DFT results

According to HSE06@PBE, the (0001) face of α-gallium sesquioxide (9.0-Å-thick slab) has an E_vac − E_VBM of 8.23 eV. At the r2SCAN+rVV10 level, neutral V(S) (next to 4 Cd and 2 Pb) in PbCd4S5 in C2/m, No. 12 (30-atom cell, μi = μi(pure element)) shows a defect formation energy of 3.06 eV. At the DFT-r2SCAN level, the (11-20) face of wurtzite aluminum monophosphide in P6_3mc, No. 186 (15.5-Å-thick slab) shows an E_vac − E_VBM of 5.97 eV. According to DFT-PBEsol, the (001) face of rock-salt scandium monobismuthide in Fm-3m, No. 225 (14.9-Å-thick slab) has a mean nearest-neighbour (NN) spacing of 2.927 Å, a film thickness (nucleus to nucleus) of 12.19 Å and a shortest interatomic distance d_min of 2.866 Å. According to DFT-r2SCAN, Cl substituting for S (next to 3 W) in NbWS4 in P-6m2 (1 in 16) has a DOS within ~0.4 eV of EF of 0.368 states/eV per atom. According to DFT-PBEsol, ordered Ga0.25Al0.75N in P-43m, No. 215 has a V/N of 10.7 Å^3/atom. At the MACE-MPA-0 (machine-learned potential) level, ordered MgSn0.5Ge0.5O3 in R3, No. 146 shows an arithmetic mean of the Voigt and Reuss shear moduli of 96.73 GPa, a Young's modulus (Voigt–Reuss–Hill average) of 244.8 GPa, a C11 of 313.7 GPa, a C12 of 116.5 GPa, a C13 of 104.9 GPa and a C33 of 286.5 GPa. At the MACE-MPA-0+D3(BJ) (machine-learned potential) level, ScGaO3 in R32, No. 155 shows a formation energy per atom of -2.88 eV atom⁻¹. At the DFT-r2SCAN level, N(C) (next to 4 Ti and 2 W) in Ti3WC2 in Ima2, No. 46 (1 out of 8) shows a unit cell dimension a of 6.207 Å, a b of 7.874 Å, a lattice constant c of 6.225 Å, a mean dopant–neighbour distance over the 6 closest atoms of 2.095 Å and a relative change in mean atomic volume of -0.776 %. According to DFT (LDA), a neutral In-on-As antisite (site 1 of 5) in In3Ga5As8 in Amm2 (32-atom cell) has a calculated E_LUMO − E_HOMO of 0.000 eV. According to DFT-HSE06, ordered Hf0.5Zr0.25Ti0.25O2 in P1, No. 1 has a calculated band gap Eg of 4.53 eV. At the DFT-PBE level, C(N) (site 3 of 8) in ordered GeSn1.5Si0.5N4 in Pm, No. 6 (6.25% C-doped) shows a total magnetic moment per cell of 0.999 μ_B and a maximum atom-resolved spin moment of 0.383 μ_B.